First-principles data

Compound & Space group & System & Functional & Result \\
\hline
rubidium antimonide (RbSb) & P212121 & temperature: 600, carriers: holes, doping: 19 & r2SCAN & AMSET hole mobility along the second-best axis at 600 K 1 cm2/V·s; Fröhlich scattering fraction for holes in the impurity-free crystal at 600 K 96 %; 1/τ_POP (holes, pure crystal, 600 K) 471.9 per ps; hole mobility at p = 10¹⁹ cm⁻³ and 600 K (AMSET) 2 cm2/V·s; σ (p = 10¹⁹ cm⁻³, 600 K, AMSET) 4 S/cm; p-type PF_max (AMSET, best axis, 600 K) 9.9 μW/(cm K²) \\
CuBS2 & I-42d & temperature: 600, carriers: holes, doping: 19 & r2SCAN & AMSET hole mobility along the second-best axis at 600 K 22 cm2/V·s; Fröhlich scattering fraction for holes in the impurity-free crystal at 600 K 96 %; 1/τ_POP (holes, pure crystal, 600 K) 49.6 per ps; hole mobility at p = 10¹⁹ cm⁻³ and 600 K (AMSET) 10 cm2/V·s; σ (p = 10¹⁹ cm⁻³, 600 K, AMSET) 17 S/cm; p-type PF_max (AMSET, best axis, 600 K) 40.0 μW/(cm K²) \\
RuTeSe & P213 & temperature: 600, carriers: holes, doping: 19 & r2SCAN & AMSET hole mobility along the second-best axis at 600 K 7 cm2/V·s; Fröhlich scattering fraction for holes in the impurity-free crystal at 600 K 93 %; 1/τ_POP (holes, pure crystal, 600 K) 57.1 per ps; hole mobility at p = 10¹⁹ cm⁻³ and 600 K (AMSET) 5 cm2/V·s; σ (p = 10¹⁹ cm⁻³, 600 K, AMSET) 8 S/cm; hole deformation potential 0.5 eV \\
Cu2CdGeTeS3 & Cm & temperature: 600, carriers: holes, doping: 19 & r2SCAN & AMSET hole mobility along the second-best axis at 600 K 12 cm2/V·s; Fröhlich scattering fraction for holes in the impurity-free crystal at 600 K 90 %; 1/τ_POP (holes, pure crystal, 600 K) 106.1 per ps; hole mobility at p = 10¹⁹ cm⁻³ and 600 K (AMSET) 13 cm2/V·s; σ (p = 10¹⁹ cm⁻³, 600 K, AMSET) 20 S/cm; p-type PF_max (AMSET, best axis, 600 K) 40.8 μW/(cm K²) \\
CuAlSeS & Cc & temperature: 600, carriers: holes, doping: 19 & r2SCAN & AMSET hole mobility along the second-best axis at 600 K 8 cm2/V·s; Fröhlich scattering fraction for holes in the impurity-free crystal at 600 K 96 %; 1/τ_POP (holes, pure crystal, 600 K) 115.0 per ps; hole mobility at p = 10¹⁹ cm⁻³ and 600 K (AMSET) 7 cm2/V·s; σ (p = 10¹⁹ cm⁻³, 600 K, AMSET) 12 S/cm; p-type PF_max (AMSET, best axis, 600 K) 9.5 μW/(cm K²) \\
actinium arsenide (AcAs) & Fm-3m & temperature: 600, carriers: holes, doping: 19 & r2SCAN & AMSET hole mobility along the second-best axis at 600 K 32 cm2/V·s; Fröhlich scattering fraction for holes in the impurity-free crystal at 600 K 94 %; 1/τ_POP (holes, pure crystal, 600 K) 143.1 per ps; hole mobility at p = 10¹⁹ cm⁻³ and 600 K (AMSET) 31 cm2/V·s; σ (p = 10¹⁹ cm⁻³, 600 K, AMSET) 86 S/cm; p-type PF_max (AMSET, best axis, 600 K) 26.9 μW/(cm K²) \\
Tl2GeS3 & P-1 & temperature: 600, carriers: holes, doping: 19 & r2SCAN & AMSET hole mobility along the second-best axis at 600 K 2 cm2/V·s; Fröhlich scattering fraction for holes in the impurity-free crystal at 600 K 96 %; 1/τ_POP (holes, pure crystal, 600 K) 602.7 per ps; hole mobility at p = 10¹⁹ cm⁻³ and 600 K (AMSET) 2 cm2/V·s; σ (p = 10¹⁹ cm⁻³, 600 K, AMSET) 4 S/cm; p-type PF_max (AMSET, best axis, 600 K) 9.3 μW/(cm K²) \\